First-principles data

## threefold-coordinated Si atom with one dangling bond and three Si neighbours, near the interface between Al2O3 and Si(001), 0.9 Å into the Si from interface 1, the upper (001) face of Si against Al2O3, total charge 0, reaction: Si-H → H in one of that atom's back bonds
HSE06 results
remark: one path at one site in one model; this method missed its lab check
energy barrier from the initial state to the transition state: 1.78 eV
reverse activation energy: 0.83 eV
energy change of the reaction (products minus reactants): 0.95 eV

## Si DB backed by three O atoms near the Si0.75Ge0.25(001)/SiO2 interface, Si0.75Ge0.25 strained to Si, 3.6 Å into the amorphous SiO2 from interface 2, total charge 0, reaction: Si-H + H′2 → Si-H′ + HH′
RPBE results
remark: one path at one site in one model; the same calculation in HSE06 missed its lab check
energy barrier from the initial state to the transition state: 2.19 eV
reverse activation energy: 2.69 eV
energy change of the reaction (products minus reactants): -0.50 eV

## dangling orbital on nitrogen bridging two Si atoms close to where nitrided SiO2 meets the (110) face of silicon, 0.3 Å into the amorphous SiO2 from interface 2, total charge 0, reaction: N-H → bare N + H in a nearby bond
HISS results
remark: one path at one site in one model; not checked against measurements
energy barrier from the initial state to the transition state: 3.42 eV
reverse activation energy: 1.19 eV
energy change of the reaction (products minus reactants): 2.23 eV

## a-HfO2/a-In2O3 interface with a nearby oxygen vacancy, 1.6 Å into the amorphous In2O3 from interface 2, total charge +1, reaction: H in the O vacancy → the vacancy + H on a nearby anion
r2SCAN results
remark: one path at one site in one model; may include a change elsewhere in the stack; not checked against measurements
energy barrier from the initial state to the transition state: 1.13 eV

## near-interface Si dangling-bond defect (two Ge neighbors, one Si neighbor) in HfO2/SiO2/strained Si0.75Ge0.25(001) (lattice-matched in plane to Si), 0.6 Å into the Si0.75Ge0.25 from interface 4, the lower (001) face of Si0.75Ge0.25 against SiO2, total charge 0, reaction: Si-H → H in one of that atom's back bonds
RPBE results
remark: one path at one site in one model; the same calculation in HSE06 missed its lab check
energy barrier from the initial state to the transition state: 1.38 eV
reverse activation energy: 0.21 eV
energy change of the reaction (products minus reactants): 1.17 eV

## regular Al-O bond near the interface of amorphous Al2O3 on β-Ga2O3(-201), 1.7 Å into the amorphous Al2O3 from interface 1, total charge 0, reaction: among the atoms of Al-O + H2, a step that breaks Al-O and forms Al-H
r2SCAN results
remark: one path at one site in one model; a more direct path may be much lower; an end point may not be fully relaxed; the path dips below its start; not checked against measurements
energy barrier from the initial state to the transition state: 0.21 eV

## regular O site near the interface between amorphous InGaZn4O7 and amorphous Al2O3 on top of it, 1.0 Å into the amorphous InGaZn4O7 from interface 1, total charge +1, reaction: among the atoms of O-H, a step that breaks Zn-O and O-H and forms In-O and O-H
r2SCAN results
remark: one path at one site in one model; a more direct path may be much lower; not checked against measurements
energy barrier from the initial state to the transition state: 0.68 eV
reverse activation energy: 0.07 eV

## Ge-centred dangling bond with O₂Ge back-bonds near the interface of GeO2 on Ge(001), model #2, 1.1 Å into the amorphous GeO2 from interface 1, total charge 0, reaction: Ge• + H2 → Ge-H + H
RPBE results
remark: one path at one site in one model; not checked against measurements
energy barrier from the initial state to the transition state: 1.56 eV

## near-interface Si dangling bond with three N back-bonds at Si3N4 on both polar faces of GaN, 1.0 Å into the amorphous Si3N4 from interface 2, the N face, (000-1), of GaN against Si3N4, total charge 0, reaction: Si-H + HF → Si-F + H2
r2SCAN+rVV10 results
remark: one path at one site in one model; not checked against measurements
energy barrier from the initial state to the transition state: 1.96 eV
reverse activation energy: 1.77 eV
energy change of the reaction (products minus reactants): 0.19 eV

## a regular O atom near the interface of amorphous HfO2 on amorphous In3GaZn2O8, 1.2 Å into the amorphous HfO2 from interface 2, total charge +1, reaction: O-H → H on another O, sought towards the channel's middle
HSE06 results
remark: one path at one site in one model; not checked against measurements
energy barrier from the initial state to the transition state: 0.30 eV
reverse activation energy: 0.07 eV
energy change of the reaction (products minus reactants): 0.23 eV

## V_O near the interfaces of a HfO2/SiO2 bilayer on Si(001), 4.5 Å into the amorphous HfO2 from interface 2, the first interface of SiO2 with HfO2, total charge +1, reaction: H in the O vacancy → the vacancy + H on a nearby anion
r2SCAN results
remark: one path at one site in one model; not checked against measurements
energy barrier from the initial state to the transition state: 1.99 eV
reverse activation energy: 0.53 eV
energy change of the reaction (products minus reactants): 1.46 eV

## a regular O atom near the interface of amorphous SiO2 on amorphous InGaZnO4 (model 2), 3.2 Å into the amorphous InGaZnO4 from interface 1, total charge +1, reaction: O-H → H on another O, sought towards the channel's middle
HSE06 results
remark: one path at one site in one model; not checked against measurements
energy barrier from the initial state to the transition state: 0.39 eV
reverse activation energy: 1.08 eV
energy change of the reaction (products minus reactants): -0.69 eV

## threefold-coordinated Si with two C and one N neighbours and an unpaired dangling bond, near the nitrided SiO2/4H-SiC(11-20) interface, 0.6 Å into the 4H-SiC from interface 2, total charge -1, reaction: Si-H + H in a bond of the channel → bare Si + H2
HISS results
remark: one path at one site in one model; the bonds that change differ from those named; the same calculation in HSE06 missed its lab check
energy barrier from the initial state to the transition state: 1.73 eV
reverse activation energy: 0.65 eV
energy change of the reaction (products minus reactants): 1.08 eV

## an O vacancy near the interface of Si4O5N2 on Si(001), 4.7 Å into the amorphous Si4O5N2 from interface 1, total charge 0, reaction: among the atoms of Si-Si + H2O, a step that breaks O-H and forms Si-H
HSE06 results
remark: one path at one site in one model; a more direct path may be much lower; may include a change elsewhere in the stack; not checked against measurements
energy barrier from the initial state to the transition state: 0.15 eV
reverse activation energy: 3.47 eV

## an O vacancy near the interface of orthorhombic Hf0.5Zr0.5O2(100) on amorphous Al2O3, 0.0 Å into the amorphous Al2O3 from interface 1, total charge 0, reaction: among the atoms of the O vacancy + H2, a step that breaks Al-H and Al-H and forms Zr-H and Hf-H
r2SCAN+rVV10 results
remark: one path at one site in one model; a more direct path may be much lower; a higher saddle may be missing; more than one step, with one saddle converged; not checked against measurements
energy barrier from the initial state to the transition state: 1.04 eV

## regular O atom near the interface between a-Al2O3 and the bixbyite-structure In2O3(001) beneath it, 0.0 Å into the amorphous Al2O3 from interface 2, total charge +1, reaction: O-H → H on another O, sought towards the channel's middle
HISS results
remark: one path at one site in one model; not checked against measurements
energy barrier from the initial state to the transition state: 0.15 eV

## regular Si-O bond near the interface of SiO2 on the polar faces of GaN, 1.3 Å into the amorphous SiO2 from interface 1, the Ga face, (0001), of GaN against SiO2, total charge 0, reaction: Si-O + HF → Si-F + H-O
r2SCAN results
remark: one path at one site in one model; not checked against measurements
energy barrier from the initial state to the transition state: 1.97 eV
reverse activation energy: 2.28 eV
energy change of the reaction (products minus reactants): -0.31 eV

## a-Al2O3/a-InGaZnO4 interface with a nearby oxygen vacancy, 0.7 Å into the amorphous InGaZnO4 from interface 2, total charge +1, reaction: H in the O vacancy → the vacancy + H on a nearby anion
HISS results
remark: one path at one site in one model; may include a change elsewhere in the stack; not checked against measurements
energy barrier from the initial state to the transition state: 2.09 eV
reverse activation energy: 1.06 eV
energy change of the reaction (products minus reactants): 1.03 eV

## regular O site near the interface between amorphous InGa3Zn2O8 and amorphous Al2O3 on top of it, 0.7 Å into the amorphous Al2O3 from interface 1, total charge +1, reaction: O-H → H on another O, sought towards the channel's middle
r2SCAN results
remark: one path at one site in one model; the reactants have a lower arrangement; not checked against measurements
energy barrier from the initial state to the transition state: 0.34 eV
energy change of the reaction (products minus reactants): -1.15 eV

## a C dangling bond (backed by three C) near the interface of SiO2 on diamond(111), 0.7 Å into the diamond from interface 1, total charge 0, reaction: C• + H2 → C-H + H
r2SCAN results
remark: one path at one site in one model; not checked against measurements
energy barrier from the initial state to the transition state: 0.60 eV
reverse activation energy: 0.46 eV
energy change of the reaction (products minus reactants): 0.14 eV

## V_O near the interfaces of a Hf0.5Zr0.5O2/SiO2 bilayer on Si(001), 4.6 Å into the amorphous Hf0.5Zr0.5O2 from interface 2, the first interface of SiO2 with Hf0.5Zr0.5O2, total charge +1, reaction: H in the O vacancy → the vacancy + H on a nearby anion
HISS results
remark: one path at one site in one model; an end point may not be fully relaxed; more than one step, with one saddle converged; the path dips below its start; the reactants have a lower arrangement; not checked against measurements
energy barrier from the initial state to the transition state: 1.68 eV

## an O vacancy near the interface of amorphous Al2O3 on amorphous In3GaZn2O8, 6.7 Å into the amorphous In3GaZn2O8 from interface 2, total charge +2, reaction: H in the O vacancy + H on a nearby anion → the vacancy + H2
HISS results
remark: one path at one site in one model; an end point may not be fully relaxed; not checked against measurements
energy barrier from the initial state to the transition state: 0.28 eV

## near-interface Ga dangling bond backed by three N, Al2O3 on Al0.25Ga0.75N(0001), 0.9 Å into the Al0.25Ga0.75N from interface 1, the Ga face, (0001), of Al0.25Ga0.75N against Al2O3, total charge 0, reaction: Ga• + H2 → Ga-H + H
r2SCAN results
remark: one path at one site in one model; not checked against measurements
energy barrier from the initial state to the transition state: 0.63 eV
reverse activation energy: 0.07 eV
energy change of the reaction (products minus reactants): 0.56 eV

## an O vacancy near the interface of amorphous HfO2 on amorphous InGaZn4O7, 2.9 Å into the amorphous InGaZn4O7 from interface 2, total charge 0, reaction: the O vacancy + H2 → 2 H on its cations
HSE06 results
remark: one path at one site in one model; the reactants have a lower arrangement; not checked against measurements
energy barrier from the initial state to the transition state: 0.50 eV
energy change of the reaction (products minus reactants): -1.04 eV